First-principles data

When interstitial Pd in wurtzite beryllia [P63mc] is calculated with DD-RSH-CAM (remark: a lower state may be missing; less sure for a partly filled d or f shell; the host's gap may be too wide; this method missed its lab check), the transition level (+3/+4) above Ev is 1.93 eV, the transition level (+3/+4) below Ec is 9.73 eV, the triple donor level (+2/+3) above Ev is 2.90 eV, the triple donor level (+2/+3) below Ec is 8.76 eV, the double donor level (+1/+2) above Ev is 3.74 eV and the double donor level (+1/+2) below Ec is 7.92 eV.

We ran rev-vdW-DF2 on F at a subsurface interstitial site of the Al/Ni-terminated NiAl(110) surface (the most weakly bound atom of an adsorbed layer of 5.7 F atoms/nm² (4 per cell), with the others left on the surface, most stable site up to 2.15 Å deep) and found that its max. host atom displacement (combined effect of all F in the cell) is 0.79 Å and its energy needed to deform the host lattice to accommodate all F atoms in the cell is 2.45 eV.

When the reactant complex of the gas-phase ligand exchange RhCl3 + Al(N(CH3)2)3 → Rh(N(CH3)2)Cl2 + Al(N(CH3)2)2Cl (singlet) is calculated with ωB97X-D3(BJ), the r_Rh–Al (extra reactant–reactant bond) is 2.31 Å, the MBO(Rh–Al) for the additional bond between reactants 1 and 2 is 0.37, the r_Rh–N (extra reactant–reactant bond) is 2.37 Å, the MBO(Rh–N) for the additional bond between reactants 1 and 2 is 0.25 and the sum of Hirshfeld charges on the atoms of the first reactant is -0.45 e.

We ran ωB97M-V/SMD//B3LYP-D4 with no outer waters on the aqueous conversion of [Ce(C2H7O7P2)(H2O)6]²⁺ (square antiprismatic, doublet, ligand bound by 2 phosphoryl O, protonated at alcohol O and phosphoryl O ×3) to [Ce(C2H7O7P2)(H2O)5]²⁺ (capped trigonal prismatic, doublet, ligand bound by 2 phosphoryl O, protonated at alcohol O and phosphoryl O ×3) (balanced by liquid water; ligand, in any protonation state: 1-hydroxyethane-1,1-diphosphonate) (remark: not checked against measurements) and found that its ΔG⦵ at 25 °C is 6.8 kJ/mol.

We ran PBE0-D3(BJ)//ωB97X-D3(BJ) on the gas-phase protolysis MoO2(CH3O)Br + CH3OH → MoO2(CH3O)2 + HBr (remark: the same calculation in ωB97M-V missed its lab check on activation energies; the saddle lies below the separated products) and found that its enthalpy of activation at 298 K (singlet pathway, from separated reactants) is 21.3 kJ/mol.

When the product complex of the gas-phase protolysis Rh(MeCp)(chd) + HI → Rh(chd)I + MeCpH (singlet; MeCpH: 1-methylcyclopentadiene, chd: 1,3-cyclohexadiene) is calculated with ωB97M-V//ωB97X-D3(BJ) (remark: not checked against measurements), the relative enthalpy ΔH at 298 K (isolated reactants taken as zero) is -44.9 kJ/mol.

We ran optB88-vdW//rev-vdW-DF2 on the cyclo[CH2CH2CH2CHCH]* → cyclo[CH2CH2CHCHCH]* + H* step on η2-CuAl(001) (Al/Cu termination, axes b < c < a) (remark: not checked against measurements) and found that its energy change of the surface reaction, each species adsorbed on its own is 0.19 eV.

We ran LAK ΔSCF on r²SCAN geometries on an In atom (with a share of the trapped electrons; neighbours O at 2.14, 2.20, 2.31 and 2.34 Å; nearest metal Zn at 2.75 Å; 1.69 Å from the defect) at an O vacancy with one H 4.3 Å away (charge -1; as H on metal; the missing O was bonded to 2 In and 2 Zn; the metals nearest to the vacant site are In at 1.7 Å, Zn at 1.9 Å, Zn at 2.0 Å, Zn at 2.6 Å and Zn at 3.3 Å) in amorphous mixed oxide of indium, gallium and zinc in the atomic proportions 1:1:2 (remark: not checked against measurements; a learned potential made the glass; it may ionize in a larger cell; metals trap two of the electrons, and in HSE06 such forms are almost never as stable as charge +1; includes a lasting rearrangement of the glass; without the cell's charged background, about 0.2 eV higher per unit of positive charge) and found that its In 3d core-level binding energy shift relative to the In average in the defect-free film is -0.20 eV.

We ran HSE06 on r²SCAN+rVV10 geometries on a free-standing θ-Al2O3(001) slab (C2/m) with 5 cation layers (indexed on a 11.8 × 2.9 × 5.6 Å cell, bare) (remark: not checked against measurements; the k-mesh can miss a band edge) and found that its EEA from the bulk CB edge on the high-vacuum-level side of the film is 4.35 eV.

We ran HSE on an O vacancy with added F near the interface of amorphous HfO2 on amorphous InGaZn4O7 (5.4 Å into the amorphous HfO2 from interface 1) (remark: one site in one model; the defect moves or rebonds away from this site; a lower structure may be missing; not checked against measurements) and found that its Eb (positive if bound) vs. interstitial F 4.1 Å into amorphous HfO2, EF at the valence band maximum of amorphous InGaZn4O7 is 0.02 eV and its Eb (positive if bound) vs. interstitial F 4.1 Å into amorphous HfO2, EF at mid-gap of amorphous InGaZn4O7 is 0.02 eV.

When an ordered monolayer of the carboxylic acid C12H24O3 (R-COOH → RCOO* + ½ H2, R = 11-hydroxyundecyl) on bare (111)-oriented nickel surface (3.85 molecules per nm², 1 per cell) is calculated with optB88-vdW on rev-vdW-DF2 geometries (remark: not checked against measurements; noisy by about 0.05 eV), the Φ_bare is 5.39 eV.

We ran r²SCAN on tungsten diffusion along the Σ11 (113)[1-10] symmetric tilt grain boundary in face-centered cubic iridium (remark: this method missed its lab check) and found that its excess energy of W on a substitutional site over the most favorable W configuration there is 0.00 eV and its energy of the W–vacancy complex on Ir sites above the most stable W configuration there is 1.46 eV.